r2SCAN gives an Al substitutional on In (AlIn) in InAg7 (Fm-3m, No. 225) (1 of 4 replaced) a lattice parameter a of 8.257 angstrom, a doped-site bond distance d_avg, averaged over the 12 nearest neighbours of 2.869 angstrom and a per-atom volume change ΔV/V0 of -1.126 %.
HSE06 predicts that a (101) slab of Ru5TaSi4 (≈9-Å-thick layer with the outermost Ru substituted by Ir, indices in the ordered crystal's lattice basis) has a near-Fermi-level density of states (DOS, window half-width ≈ 0.2 eV) of 0.225 states/eV per atom.
PBEsol predicts that a neutral Ga-on-Ni antisite defect (GaNi) (site 2 of 2) in GaNi2S3 (Cc, No. 9) (supercell size: 36 atoms) has a near-Fermi-level density of states (DOS, window half-width ≈ 0.4 eV) of 0.684 states/eV per atom.
PET-MAD-S 1.6 (machine-learned potential) predicts that Pd substituting for Au (10-fold site) in Au2Cu2Sn (I4mm) (1 in 10) has an energy of substitution of -0.47 eV.